Calculated properties

## AuInSnS3 (#63), mobile holes (h⁺)
HSE06 + SOC results
thermoelectric power (TEP) at 300 K with doping of 1e+18 per cubic centimetre: 464 μV/K
thermoelectric power (TEP) at 300 K with doping of 1e+19 per cubic centimetre: 271 μV/K
thermoelectric power (TEP) at 300 K with doping of 1e+20 per cubic centimetre: 105 μV/K
thermoelectric power (TEP) at 300 K with doping of 1e+21 per cubic centimetre: 24 μV/K

## Ca3P4 (Fdd2), electrons
r2SCAN + SOC results
remark: The undoped crystal's own electrons and holes change the coefficient by 10 μV/K or more up to 10¹⁸ per cm³ at 900 K, and the second set's often at heavier doping and lower temperature too. Those values hang on the gap, and on giving electrons and holes the same relaxation time. r2SCAN usually makes a gap too narrow. HSE06 gives these bands a gap of 1.47 eV
thermoelectric power (TEP) at 300 K with doping of 1e+18 per cubic centimetre: -570 μV/K
thermoelectric power (TEP) at 300 K with doping of 1e+19 per cubic centimetre: -373 μV/K
thermoelectric power (TEP) at 300 K with doping of 1e+20 per cubic centimetre: -185 μV/K
thermoelectric power (TEP) at 300 K with doping of 1e+21 per cubic centimetre: -48 μV/K

## La4As2O4S5 (#1), mobile holes (h⁺)
r2SCAN + SOC results
thermoelectric power (TEP) at 300 K with doping of 1e+18 per cubic centimetre: 666 μV/K
thermoelectric power (TEP) at 300 K with doping of 1e+19 per cubic centimetre: 468 μV/K
thermoelectric power (TEP) at 300 K with doping of 1e+20 per cubic centimetre: 268 μV/K
thermoelectric power (TEP) at 300 K with doping of 1e+21 per cubic centimetre: 71 μV/K

## scandium sulfate (Sc2(SO4)3) (#167), mobile holes (h⁺)
r2SCAN + SOC results
thermoelectric power (TEP) at 300 K with doping of 1e+18 per cubic centimetre: 622 μV/K
thermoelectric power (TEP) at 300 K with doping of 1e+19 per cubic centimetre: 425 μV/K
thermoelectric power (TEP) at 300 K with doping of 1e+20 per cubic centimetre: 235 μV/K
thermoelectric power (TEP) at 300 K with doping of 1e+21 per cubic centimetre: 89 μV/K

## CaSnF6 (R-3), holes
r2SCAN + SOC results
remark: The holes are so heavy that they may hop rather than move in bands, which the calculation assumes
thermoelectric power (TEP) at 300 K with doping of 1e+18 per cubic centimetre: 878 μV/K
thermoelectric power (TEP) at 300 K with doping of 1e+19 per cubic centimetre: 679 μV/K
thermoelectric power (TEP) at 300 K with doping of 1e+20 per cubic centimetre: 481 μV/K
thermoelectric power (TEP) at 300 K with doping of 1e+21 per cubic centimetre: 284 μV/K

## CaTaNbO6 (#163), n-type conduction
r2SCAN + SOC results
remark: The electrons are so heavy that they may hop rather than move in bands, which the calculation assumes
thermoelectric power (TEP) at 300 K with doping of 1e+18 per cubic centimetre: -740 μV/K
thermoelectric power (TEP) at 300 K with doping of 1e+19 per cubic centimetre: -542 μV/K
thermoelectric power (TEP) at 300 K with doping of 1e+20 per cubic centimetre: -344 μV/K
thermoelectric power (TEP) at 300 K with doping of 1e+21 per cubic centimetre: -156 μV/K

## SrMg2O3 (#71), mobile holes (h⁺)
HSE06 + SOC results
thermoelectric power (TEP) at 300 K with doping of 1e+18 per cubic centimetre: 513 μV/K
thermoelectric power (TEP) at 300 K with doping of 1e+19 per cubic centimetre: 317 μV/K
thermoelectric power (TEP) at 300 K with doping of 1e+20 per cubic centimetre: 141 μV/K
thermoelectric power (TEP) at 300 K with doping of 1e+21 per cubic centimetre: 64 μV/K

## La2Zn6Ge3 (#189), mobile holes (h⁺)
r2SCAN + SOC results
remark: The undoped crystal's own electrons and holes change the coefficient by 10 μV/K or more up to 10²⁰ per cm³ at 300 K, up to 10²⁰ at 600 K and up to 10²¹ at 900 K, and the second set's often at heavier doping and lower temperature too. Those values, of which some even have their sign reversed, hang on the overlap, and on giving electrons and holes the same relaxation time. r2SCAN can close a real gap. HSE06 gives these bands no gap
thermoelectric power (TEP) at 300 K with doping of 1e+18 per cubic centimetre: -37 μV/K
thermoelectric power (TEP) at 300 K with doping of 1e+19 per cubic centimetre: -37 μV/K
thermoelectric power (TEP) at 300 K with doping of 1e+20 per cubic centimetre: -32 μV/K
thermoelectric power (TEP) at 300 K with doping of 1e+21 per cubic centimetre: 38 μV/K

## Ag3VS4 (#31), mobile holes (h⁺)
r2SCAN + SOC results
remark: The undoped crystal's own electrons and holes change the coefficient by 10 μV/K or more up to 10¹⁸ per cm³ at 600 K and up to 10¹⁹ at 900 K, and the second set's often at heavier doping and lower temperature too. Those values hang on the gap, and on giving electrons and holes the same relaxation time. r2SCAN usually makes a gap too narrow. HSE06 gives these bands a gap of 1.38 eV
thermoelectric power (TEP) at 300 K with doping of 1e+18 per cubic centimetre: 497 μV/K
thermoelectric power (TEP) at 300 K with doping of 1e+19 per cubic centimetre: 304 μV/K
thermoelectric power (TEP) at 300 K with doping of 1e+20 per cubic centimetre: 143 μV/K
thermoelectric power (TEP) at 300 K with doping of 1e+21 per cubic centimetre: 31 μV/K

## benitoite-type barium zirconium silicate, n-type conduction
HSE06 + SOC results
thermoelectric power (TEP) at 300 K with doping of 1e+18 per cubic centimetre: -617 μV/K
thermoelectric power (TEP) at 300 K with doping of 1e+19 per cubic centimetre: -423 μV/K
thermoelectric power (TEP) at 300 K with doping of 1e+20 per cubic centimetre: -250 μV/K
thermoelectric power (TEP) at 300 K with doping of 1e+21 per cubic centimetre: -90 μV/K

## CaYCuSe3 (Cmcm), electrons
HSE06 + SOC results
thermoelectric power (TEP) at 300 K with doping of 1e+18 per cubic centimetre: -457 μV/K
thermoelectric power (TEP) at 300 K with doping of 1e+19 per cubic centimetre: -262 μV/K
thermoelectric power (TEP) at 300 K with doping of 1e+20 per cubic centimetre: -96 μV/K
thermoelectric power (TEP) at 300 K with doping of 1e+21 per cubic centimetre: -24 μV/K

## BaYCuTeSe2 (#63), mobile holes (h⁺)
HSE06 + SOC results
thermoelectric power (TEP) at 300 K with doping of 1e+18 per cubic centimetre: 413 μV/K
thermoelectric power (TEP) at 300 K with doping of 1e+19 per cubic centimetre: 224 μV/K
thermoelectric power (TEP) at 300 K with doping of 1e+20 per cubic centimetre: 85 μV/K
thermoelectric power (TEP) at 300 K with doping of 1e+21 per cubic centimetre: 26 μV/K